transition state of the gas-phase silylation Ru(Me-amd)2(CO)2 + Si2H6 → Ru(Me-amd)(SiH3)(CO)2 + SiH3N(C(CH3)(NCH3))(CH3), singlet path; Me-amd: N,N'-dimethylacetamidinate by ωB97X-D3(BJ) -> imaginary frequency magnitude 140 cm⁻¹, length of the additional Ru-Si bond between the two reactants 3.12 Å, MBO of the extra Ru–Si bond between the two reactants 0.12, net Hirshfeld charge on the first reactant moiety 0.29 e